Calculated properties

Pb2ZrTiO6 (R3m), Fe on Zr's site, with the pure elements as reservoirs / r2SCAN with HSE06 band edges (remark: not checked against measurements) / formation energy with Fermi level in mid gap: 6.12 eV / most stable charge with Fermi level in mid gap: -1 e
rutile GeO2, La_Ge center, with the pure elements as reservoirs / HSE (remark: a hybrid suits this metal reservoir poorly; not checked against measurements) / formation energy with Fermi level in mid gap: 0.77 eV / most stable charge with Fermi level in mid gap: -1 e / formation energy with Fermi level at valence band top (charge 0): 1.89 eV / formation energy with Fermi level at valence band top (charge -1): 2.65 eV
ordered Hf0.5Zr0.5O2 (P-1, No. 2), Co_Hf center, an ordered alloy, with the pure elements as reservoirs / rev-vdW-DF2 with HSE06 band edges (remark: not checked against measurements) / formation energy with Fermi level in mid gap: 8.92 eV / most stable charge with Fermi level in mid gap: -2 e
orthorhombic Sb2S3, Si_Sb center, on the 4c site with 5 S neighbours at a mean 2.70 Å, with the pure elements as reservoirs / HSE (remark: not checked against measurements) / formation energy with Fermi level in mid gap: -0.41 eV / most stable charge with Fermi level in mid gap: 1 e / formation energy with Fermi level at valence band top (charge +1): -1.32 eV / formation energy with Fermi level at valence band top (charge -1): 1.55 eV
cubic ordered Mg0.25Zn0.75Se (P-43m, No. 215), Br_Se center, an ordered alloy, with the pure elements as reservoirs / HSE (remark: not checked against measurements) / formation energy with Fermi level in mid gap: 0.07 eV / most stable charge with Fermi level in mid gap: 1 e / formation energy with Fermi level at valence band top (charge +1): -1.25 eV
tetragonal ordered Ga0.5Al0.5Sb (P-4m2, No. 115), Er_Al center, an ordered alloy, with the pure elements as reservoirs / HSE (remark: the guest's 4f shell is frozen; not checked against measurements) / formation energy with Fermi level in mid gap: 0.09 eV / most stable charge with Fermi level in mid gap: 0.00 e / formation energy with Fermi level at valence band top (charge 0): 0.09 eV
MgZnSe2 (P-4m2), W on Mg's site, an ordered alloy, with the pure elements as reservoirs / rev-vdW-DF2 with HSE06 band edges (remark: not checked against measurements) / formation energy with Fermi level in mid gap: 5.25 eV / most stable charge with Fermi level in mid gap: 2 e
Si2CN4 (Aea2), Ir on Si's site, with the pure elements as reservoirs / r2SCAN with HSE06 band edges (remark: not checked against measurements) / formation energy with Fermi level in mid gap: 7.25 eV / most stable charge with Fermi level in mid gap: -1 e